| formula | system | functional | shortest Cu-W distance from the solute [Å] | Bader charge of the Cu solute [e] | Voronoi volume of the Cu solute [Å³] |
|---|---|---|---|---|---|
| Cu at the Σ3 (112)[1-10] symmetric tilt grain boundary in bcc W | most stable site, one solute atom per 0.74 nm² | r2SCAN | 2.69 | -0.30 | 15.9 |